Computed values

Task: estimate the r2SCAN for the defects, against the other code's G0W0 band edges result for LN-type SnZnO3.
Answer: Fermi-level limit for hole doping measured upward from the one-shot GW valence band top 2.23 eV and n-type Fermi-level limit below the G₀W₀ conduction band edge -0.80 eV

Task: estimate the r2SCAN+rVV10 for the defects, against the other code's G0W0 band edges result for ordered Mg0.5Cd0.5Se in P-4m2.
Answer: Fermi-level limit for hole doping measured upward from the one-shot GW valence band top 0.90 eV and n-type Fermi-level limit below the G₀W₀ conduction band edge -0.63 eV